{"compound": "Fm-3m Pt(110) on C2/c BiVO4(11-1)", "method": "r²SCAN+rVV10", "remark": "this method failed a lab check: work of separation", "work of separation [J/m²]": 1.25}
{"compound": "film of Fm-3m CaO(100) on C2/m In2Ge2O7(010)", "method": "r²SCAN+rVV10", "work of separation [J/m²]": 1.37, "shortest distance across [Å]": 2.11, "interface dipole [eV]": -2.00}
{"compound": "film of R-3c Al2O3(01-12) on Pmc21 ScAlN2(110) [wurtzite (10-10)], lattice match 3", "method": "r²SCAN+rVV10", "work of separation [J/m²]": 1.61, "shortest distance across [Å]": 1.88, "interface dipole [eV]": 1.07}
{"compound": "P63/mmc WSe2(0001) on P42/ncm AuI(001)", "method": "r²SCAN+rVV10", "work of separation [J/m²]": 0.251, "shortest distance across [Å]": 3.56, "interface dipole [eV]": 0.0446}